DFT results

Compound; Case; Method; Remark; Result
clean Ir(111); "F atom (in F5Mo; bonded to Mo; one of 3 alike) of the adsorbed product of the step MoF6 → MoF5* + F*, coverage 0.98 per nm²"; r²SCAN+rVV10; the product may have lower forms; "length of the F–Mo bond 1.84 Å; Δz above the uppermost heavy atom of the adsorbate-free surface 3.2 Å"
bare RuAl(110); "F atom (in F5Mo; bonded to Mo, and to Ru of the surface) of reacted MoF6 (split into F5Mo (on Al and Ru) and F (on Al and Ru)), coverage 1.00 per nm²"; r²SCAN+rVV10; other products may be lower; "length of the F–Mo bond 1.94 Å; distance from adsorbate F to the bonded surface Ru atom 2.26 Å; Δz above the uppermost heavy atom of the adsorbate-free surface 2.2 Å"
F-terminated amorphous Al₂O₃ (7.2 F nm⁻²); "F atom (in F6Mo; bonded to Mo, and to Al of the surface; one of 4 alike) of reacted MoF6 (turned into F6MoO (with O from the slab, on Al)), coverage 0.90 per nm²"; r²SCAN+rVV10; "one small patch, and a learned potential made the glass; the surface is metastable, as it has a lower form; other products may be lower"; "length of the F–Mo bond 2.00 Å; distance from adsorbate F to the bonded surface Al atom 1.93 Å; Δz above the uppermost heavy atom of the adsorbate-free surface -0.4 Å"
bare anatase TiO2(101); "F atom (in F5Mo; bonded to Mo, and to Ti of the surface; one of 2 alike) of reacted MoF6 (split into F5Mo (on O and Ti) and F (on Ti)), coverage 0.86 per nm²"; r²SCAN+rVV10; other products may be lower; "length of the F–Mo bond 1.98 Å; distance from adsorbate F to the bonded surface Ti atom 2.14 Å; Δz above the uppermost heavy atom of the adsorbate-free surface 1.2 Å"
clean Cu(111); "F atom (bonded to Mo, and to Cu of the surface; one of 3 alike) of intact adsorbed MoF6, coverage 1.14 per nm²"; r²SCAN+rVV10; -; "length of the F–Mo bond 1.96 Å; distance from adsorbate F to the bonded surface Cu atom 2.07 Å; Δz above the uppermost heavy atom of the adsorbate-free surface 2.1 Å"
Mo(110)-(2×1) with 0.5 ML of O in threefold hollow sites; "F atom (in F4Mo; bonded to Mo, and to Mo of the surface) of reacted MoF6 (split into F4Mo (on Mo and O) and 2 × F (on Mo)), coverage 0.89 per nm²"; r²SCAN+rVV10; other products may be lower; "length of the F–Mo bond 2.15 Å; distance from adsorbate F to the bonded surface Mo atom 2.02 Å; Δz above the uppermost heavy atom of the adsorbate-free surface 0.9 Å"
bare amorphous InGaZnO4; "F atom (bonded to Mo; one of 4 alike) of intact adsorbed MoF6, coverage 0.86 per nm²"; r²SCAN+rVV10; "one small patch, and a learned potential made the glass; partly dissociated, with a bond stretched by over 18%; a bond of the surface opens"; "length of the F–Mo bond 1.84 Å; Δz above the uppermost heavy atom of the adsorbate-free surface 1.9 Å"
bare Rh(111); "F atom (bonded to Mo, and to Rh of the surface; one of 4 alike) of intact adsorbed MoF6, coverage 1.01 per nm²"; r²SCAN+rVV10; -; "length of the F–Mo bond 2.10 Å; distance from adsorbate F to the bonded surface Rh atom 2.05 Å; Δz above the uppermost heavy atom of the adsorbate-free surface 2.0 Å"
bare NiSi(010), in the setting Pnma, whose b is the shortest axis; "F atom (bonded to Mo, and to Si of the surface; one of 2 alike) of intact adsorbed MoF6, coverage 0.89 per nm²"; r²SCAN+rVV10; "the thin slab distorts; the surface is metastable, as it has a lower form; partly dissociated, with a bond stretched by over 18%; at best metastable, as a reacted form is lower"; "length of the F–Mo bond 2.24 Å; distance from adsorbate F to the bonded surface Si atom 1.67 Å; Δz above the uppermost heavy atom of the adsorbate-free surface 1.6 Å"
clean W(110); "F atom (in F4Mo; bonded to Mo) of reacted MoF6 (split into F4Mo (on W) and 2 × F (on W)), coverage 0.88 per nm²"; r²SCAN+rVV10; other products may be lower; "length of the F–Mo bond 1.88 Å; Δz above the uppermost heavy atom of the adsorbate-free surface 3.2 Å"